DFT results

- La2OSe2 in Cmc21, (100) surface, 8.3 Å film: vdW-DF3-opt2 (remark: doubtful: it includes the strain energy of another functional's geometry) surface energy 0.96 J/m²
- Sc4TiO4Se4(1 0 0) surface in C2/m, monoclinic, 13.1 Å thick layer: SevenNet-0 (machine-learned potential) surface energy 0.61 J/m²
- Ti3Cu2O(0 0 1) surface in P4_132, cubic, 5.0 Å thick layer: vdW-DF-cx (remark: doubtful: it includes the strain energy of another functional's geometry) surface energy 2.64 J/m²
- Hf2N(0 1 0) surface in Pnnm, orthorhombic, 8.2 Å thick layer: HSE06 (remark: doubtful: it includes the strain energy of another functional's geometry) surface energy 2.66 J/m²